amorphous HfO2 with 6.7 OH/nm², reaction [C4H9S]* + ZrCp(NMe2)3 → NMe2* + [C4H9S]Zr(C5H5)(NMe2)2 (ZrCp(NMe2)3 = (cyclopentadienyl)tris(dimethylamido)zirconium) at a full inhibitor layer of butanethiol (bound by BuSH + OH* → C4H9S* + H2O; 3.3 per nm²), less one molecule per cell,, 1.19 nm² cell by rev-vdW-DF2//r2SCAN+rVV10 (remark: not checked against measurements; one patch of a glass that a learned potential made) → overall energy change of reaction from isolated reactants to isolated products 1.14 eV
α-cristobalite SiO2(101) with 4.9 single silanols per nm², reaction O-H* + Ru(tmm)(CO)3 → O-Ru(CO)3(tmm·H)* (Ru(tmm)(CO)3 = tricarbonyl(trimethylenemethane)ruthenium) at a full inhibitor layer of (dimethylamino)trimethylsilane (bound by SiMe3(NMe2) + H* → SiC3H9* + C2H7N; 2.5 per nm²), 1.63 nm² cell by optB88-vdW//r2SCAN+rVV10 (remark: not checked against measurements) → reaction energy with the products still adsorbed, referenced to the separated reactants 0.77 eV
bare Mo(110), reaction Si(OH)(OtBu)3 → Si(OtBu)3* + OH* (Si(OH)(OtBu)3 = tris(tert-butoxy)(hydroxy)silane) at a full inhibitor layer of aniline (bound by aniline → C6H6N* + ½ H2; 2.6 per nm²), less one molecule per cell,, 1.54 nm² cell by r2SCAN+rVV10 (remark: not checked against measurements) → reaction energy with the products still adsorbed, referenced to the separated reactants -0.92 eV
clean Ru(0001), reaction C11H19O2* + H2 → Hthd + H* at a full inhibitor layer of 2,2,6,6-tetramethyl-3,5-heptanedione (enol) (bound by Hthd → C11H19O2* + ½ H2; 1.9 per nm²), 1.57 nm² cell by rev-vdW-DF2//r2SCAN+rVV10 (remark: r2SCAN+rVV10 missed its lab check on layers' densities and losses) → reaction energy with the products still adsorbed, referenced to the separated reactants -0.74 eV, overall energy change of reaction from isolated reactants to isolated products 0.47 eV, energy of the separated products relative to the separated reactants, with surface annealing 0.28 eV, by-product desorption energy 1.21 eV
distorted cubic TaN(100), bare, reaction Hf(NMe2)4 → C8H23HfN4* + H* (by C-H scission, on the surface's metal atoms; Hf(NMe2)4 = tetrakis(dimethylamido)hafnium) at a full inhibitor layer of aniline (bound by aniline → C6H6N* + ½ H2; 3.9 per nm²), less one molecule per cell,, 1.54 nm² cell by r2SCAN+rVV10 (remark: not checked against measurements; its electronic state is in doubt; the ideal slab's distortion is peculiar to this cell) → reaction energy with the products still adsorbed, referenced to the separated reactants -2.15 eV
clean Cu(111), reaction HfCl4 → HfCl3* + Cl* at a full inhibitor layer of benzoic acid (bound by PhCOOH → C7H5O2* + ½ H2; 5.4 per nm²), less one molecule per cell,, 1.48 nm² cell by rev-vdW-DF2//r2SCAN+rVV10 (remark: not checked against measurements; the inhibitors move aside, over an unknown barrier) → reaction energy with the products still adsorbed, referenced to the separated reactants 0.14 eV
amorphous MoO3 with 4.1 OH/nm² (model of the native oxide on Mo), reaction Ru(tmm)(CO)3 → Ru(tmm)(CO)2* + CO (Ru(tmm)(CO)3 = tricarbonyl(trimethylenemethane)ruthenium), 1.46 nm² cell by r2SCAN+rVV10 (remark: not checked against measurements; one patch of a glass that a learned potential made) → reaction energy with the products still adsorbed, referenced to the separated reactants 0.23 eV, overall energy change of reaction from isolated reactants to isolated products 0.41 eV
bare W(110), reaction WOCl4 → WOCl3* + Cl* at a full inhibitor layer of butanethiol (bound by BuSH → C4H9S* + ½ H2; 6.1 per nm²), 1.48 nm² cell by rev-vdW-DF2//r2SCAN+rVV10 (remark: not checked against measurements; the inhibitors move aside, over an unknown barrier) → reaction energy with the products still adsorbed, referenced to the separated reactants 0.04 eV
amorphous InGaZnO4 with 6.9 OH per nm², reaction O-H* + Ru(tmm)(CO)3 → O-Ru(CO)3(tmm·H)* (Ru(tmm)(CO)3 = tricarbonyl(trimethylenemethane)ruthenium) at a full inhibitor layer of aniline (bound by aniline + OH* → C6H6N* + H2O; 4.3 per nm²), less one molecule per cell,, 1.16 nm² cell by r2SCAN+rVV10 (remark: not checked against measurements; one patch of a glass that a learned potential made; other bonds change too; the slab has a lower form) → reaction energy with the products still adsorbed, referenced to the separated reactants 0.28 eV
Si(100)-2×1 fully covered by H–Si–Si–NH2 dimers with the same orientation along the row, reaction Ru(tmm)(CO)3 → Ru(tmm)(CO)2* + CO (Ru(tmm)(CO)3 = tricarbonyl(trimethylenemethane)ruthenium), 1.18 nm² cell by HSE06-D3(BJ)//r2SCAN+rVV10 (remark: not checked against measurements) → reaction energy with the products still adsorbed, referenced to the separated reactants 0.30 eV, overall energy change of reaction from isolated reactants to isolated products 0.51 eV, by-product desorption energy 0.21 eV
bare C54 TiSi2(001) surface, reaction C5H4N* + H2 → pyridine + H* at a full inhibitor layer of pyridine (bound by pyridine → C5H4N* + H*; 3.8 per nm²), 1.57 nm² cell by RPBE//r2SCAN+rVV10 (remark: r2SCAN+rVV10 missed its lab check on layers' densities and losses; the slab has a lower form) → energy of the separated products relative to the separated reactants, with surface annealing -0.06 eV
pristine TiN(100), reaction [C6H6N]* + Co(CO)3(NO) → [C6H6N]Co(CO)2(NO)* + CO at a full inhibitor layer of aniline (bound by aniline → C6H6N* + ½ H2; 4.5 per nm²), 1.78 nm² cell by r2SCAN+rVV10 (remark: not checked against measurements) → reaction energy with the products still adsorbed, referenced to the separated reactants 2.12 eV, overall energy change of reaction from isolated reactants to isolated products 2.13 eV
bare β-Mo2N(001), reaction Hf(NMe2)4 → C8H23HfN4* + H* (by C-H scission, on the surface's metal atoms; Hf(NMe2)4 = tetrakis(dimethylamido)hafnium), 1.44 nm² cell by RPBE//r2SCAN+rVV10 (remark: not checked against measurements; its electronic state is in doubt; r2SCAN+rVV10's magnetism here may be an artefact; the slab has a lower form) → reaction energy with the products still adsorbed, referenced to the separated reactants -0.06 eV
Cu2O(100) surface with 5.6 bridging OH per nm² (a model of copper's native oxide), on which O-H* + MoO2Br2 has given O-MoO2Br* + HBr, carrying that product, reaction MoO2Br* + H2 → MoHOBr(OH)*, 1.43 nm² cell by HSE06-D3(BJ)//r2SCAN+rVV10 (remark: not checked against measurements; its electronic state is in doubt; the path was followed in a higher electronic state) → reaction energy with the products still adsorbed, referenced to the separated reactants 0.38 eV
clean Ir(111), reaction Hf(NMe2)4 → C8H23HfN4* + H* (by C-H scission; Hf(NMe2)4 = tetrakis(dimethylamido)hafnium) at a full inhibitor layer of aniline (bound by aniline → aniline*; 1.3 per nm²), 1.59 nm² cell by rev-vdW-DF2//r2SCAN+rVV10 (remark: not checked against measurements) → reaction energy with the products still adsorbed, referenced to the separated reactants -1.19 eV
bare amorphous Al2O3, reaction Hf(OtBu)4 → Hf(OtBu)3* + OtBu* (Hf(OtBu)4 = tetrakis(tert-butoxo)hafnium), 1.11 nm² cell by HSE06-D3(BJ)//r2SCAN+rVV10 (remark: not checked against measurements; one patch of a glass that a learned potential made) → reaction energy with the products still adsorbed, referenced to the separated reactants -4.97 eV
clean Co(0001), reaction C4H7O* + H2 → butanal + H* at a full inhibitor layer of butanal (bound by butanal → C4H7O* + ½ H2; 6.1 per nm²), 1.47 nm² cell by r2SCAN+rVV10 (remark: this method missed its lab check on layers' densities and losses; the reference surface relaxed to a lower form; the surface rearranged as it relaxed) → overall energy change of reaction from isolated reactants to isolated products 0.49 eV, energy of the separated products relative to the separated reactants, with surface annealing 0.29 eV
wurtzite-structure (B4) CoO(0001) with 5.7 bridging OH per nm², standing in for the native oxide of cobalt, reaction HfCl4 → HfCl3* + Cl* at a full inhibitor layer of butylphosphonic acid (bound by BuPO3H2 → PC4H10O3* + H*; 2.8 per nm²), 1.40 nm² cell by HSE06-D3(BJ)//r2SCAN+rVV10 (remark: not checked against measurements; other bonds change too) → reaction energy with the products still adsorbed, referenced to the separated reactants -1.81 eV